We ran r²SCAN with half a core hole on an O atom (neighbours Ga at 1.95 Å (which has 4 O), In at 2.15 Å (5 O), In at 2.16 Å (5 O), In at 2.62 Å (6 O)) in low-density amorphous InGaZnO$_4$ (4.75 g/cm³) (undefected host, quenched structure no. 5, broadening width 1 eV, energies corrected to reproduce the experimental peak in ZnO) (remark: such values missed their lab check; a learned potential made the glass) and found that its oxygen K-edge photoabsorption onset (defined by σ reaching 0.25 Mb) is 531.92 eV, its spectral centroid E$_c$ of the oxygen K-edge absorption in the range 528 to 548 eV is 538.52 eV, its energy of the 1st of 2 peaks in the oxygen K-edge X-ray absorption spectrum is 534.5 eV and its energy of the 2nd of 2 maxima in the oxygen K-edge X-ray absorption spectrum is 540.5 eV.